Computed values

(0001)-oriented wurtzite-phase ZnO, surface-hydroxylated to 5.6 bridging OH groups/nm², surface Zn atom (bonded to 4 O; 1.2 Å below the adsorbate-free surface's top heavy atom; one of 3 alike) beside reacted SiHCl3 (split into Cl2HSi (on O) and Cl (on Zn)), coverage = 0.92/nm2 by HSE06 ΔSCF on r²SCAN+rVV10 geometries (remark: its lab check passed, but had no case like this; the slab has an unscreened polarization field; the slab's own field lowers the top's lines by roughly 0.2 eV against the substrate's; other products may be lower) => core-level Zn 2p3/2 binding-energy shift (relative to the substrate's own line) 0.60 eV